crystal, method, remark, result
"Pnma Cr3C(011) on P63mc AlN(11-20), fit 2", r2SCAN+rVV10, this method failed a lab check: work of separation, interface separation energy 3.18 J m-2
tetragonal lanthanum oxytelluride (103) on cubic indium phosphide (110), r2SCAN+rVV10, -, interface separation energy 0.644 J m-2; minimum interfacial distance 2.22 Å; interface dipole (ID) -1.00 eV
tetragonal tin dioxide (100) on trigonal hafnium disulfide (0001), r2SCAN+rVV10, -, interface separation energy 0.299 J m-2; minimum interfacial distance 3.06 Å; interface dipole (ID) 0.362 eV
"rock-salt potassium fluoride (100) on orthorhombic cesium peroxide (010), fit 4", r2SCAN+rVV10, -, interface separation energy 0.312 J m-2; minimum interfacial distance 2.51 Å; interface dipole (ID) -0.137 eV